DFT results

formula, case, method, remark, result
β-Si3N4(0001) slab terminated by 6.0 NH2 and 6.0 NH per square nanometer of surface, "C atom (in a molecule with no bond to the surface; bonded to 2 H and 2 C) of intact adsorbed Si(nPr)(OMe)3, surface concentration Γ = 0.67 nm⁻²", HSE06 ΔSCF on r2SCAN+rVV10 geometries, not checked against measurements, core-level C 1s binding-energy shift (relative to C bonded to 2 H and 2 C in gaseous Si(nPr)(OMe)3) -0.81 eV
"bare, unpassivated (1-102) surface of the α polymorph of Al2O3", "C atom (in C3H9Si; bonded to 3 H and Si; one of 3 alike) of reacted SiMe3Cl (split into C3H9Si (on O) and Cl (on Al)), surface concentration Γ = 0.82 nm⁻²", PBEsol ΔSCF on r2SCAN+rVV10 geometries, not checked against measurements; other products may be lower, core-level C 1s binding-energy shift (relative to C bonded to 3 H and Si in gaseous SiMe3Cl) -0.62 eV